Calculated properties

WSe2, recoiling W atom, 2H polytype, bonded to 6 Se, 150-atom cell at 0 K, at r2SCAN+rVV10's lattice, kicked about 3° off [0001], 48° from pointing at a bonded neighbour, on a line that passes 0.2 Å from the Se atom 4.9 Å ahead, one trajectory after a recoil of 17.2 eV / r²SCAN molecular dynamics / number of vacant Se sites left: 0.00 / number of vacant W sites left: 1 / number of atoms left out of place (interstitial, shifted or on another element's site): 1 / number of atoms that took a like atom's site: 0.00 / final distance of the struck atom from its site: 2.5 Å